Q: What does DFT (PBE) give for Ru2PtNiSi4 [Pm]?
A: The density of states within about 0.2 eV of the Fermi level is 0.269 states/eV per atom.

Task: estimate the DFT (PBE) result for Au2CuSn3 [P63/mcm] (+1% biaxial strain in the (0001) plane).
Answer: density of states within about 0.4 eV of the Fermi level 0.382 states/eV per atom, energy relative to the unstrained cell 1.957 meV/atom and mean in-plane stress, positive in tension 1.337 GPa

Task: estimate the rev-vdW-DF2 result for a sheet of GeSc2Se4 (strained -0.75% along both in-plane axes) (remark: doubtful: the gap is so narrow that the bands may be crossed or inverted).
Answer: calculated band gap 0.1 eV

Q: What does DFT (PBEsol) give for manganese metagermanate ilmenite ((0001) plane strained biaxially by +2.4%, remaining dimensions unchanged) (remark: doubtful)?
A: The energy relative to the unstrained cell is 15.67 meV/atom.